Computed values

| Compound | Space group | Functional | Bulk modulus B0 [GPa] |
|---|---|---|---|
| In5GaAs2P4 | No. 5 | PET-OMAD-S (machine-learned potential) | 62 |
| Al2CO (aluminium monoxycarbide) | No. 122 | SevenNet-0 (machine-learned potential) | 136 |
| V2Pt | No. 69 | PBEsol | 244 |
| Mg2GeSe4 | No. 227 | SevenNet-0+D3(BJ) (machine-learned potential) | 65 |
| ZrSi2C3 | No. 25 | PET-OMAD-S (machine-learned potential) | 178 |
| CsNS3 | No. 160 | PET-MAD-S 1.6 (machine-learned potential) | 10 |
| Ti2NbTe2 | No. 139 | r²SCAN+D3(BJ) | 59 |
| VTi3C4 | No. 139 | PBEsol | 283 |
| In3Ga2P4Sb | R3m | N12 | 66 |
| HfWSe2Te2 | No. 156 | rVV10 | 37 |
| TiNbGa2 | No. 123 | PBEsol | 147 |
| RhCuAl2 | No. 123 | PET-OMAD-S (machine-learned potential) | 153 |
| CoNi2Ga3 | No. 123 | AM05 | 185 |
| CaLaPdCu | No. 38 | SevenNet-0 (machine-learned potential) | 50 |
| Y4Co4InGa | C2/m | PBEsol | 101 |
| Sr2ScAg3 | No. 123 | HSEsol | 43 |
| LiGaS2 (lithium gallium disulfide) | No. 115 | PET-MAD-S 1.6+D3(BJ) (machine-learned potential) | 52 |
| CaYGe2 | No. 38 | PBEsol | 68 |
| Sr4MnPdO6 | No. 12 | PBEsol | 107 |
| Ru4Ni2Al3Ga3 | No. 139 | PBEsol | 204 |
| In2B4As3Bi3 | No. 156 | PBEsol | 71 |
| GaAl4As5 | R3m | PBEsol | 72 |
| BaYAgSTeSe | No. 36 | PET-OMAD-S (machine-learned potential) | 47 |
| Li2Ga2S2TeSe | No. 5 | PET-OMAD-S+D3(BJ) (machine-learned potential) | 42 |
| Ta4Nb2Mo3W3 | I4/mmm | PET-OMat-S (machine-learned potential) | 226 |
| K2PtO2 | No. 36 | PBEsol | 62 |
| Ti3NbRu4 | No. 47 | PBEsol | 240 |
| Hf2LiIn | No. 123 | PBEsol | 92 |
| CaSi2 (calcium disilicide) | No. 212 | r2SCAN | 69 |
| AlInWO6 | P312 | PBEsol | 229 |
| La2NiSb | Amm2 | PBEsol | 60 |
| ScTiCu4SiAl | No. 123 | PET-OMAD-S (machine-learned potential) | 126 |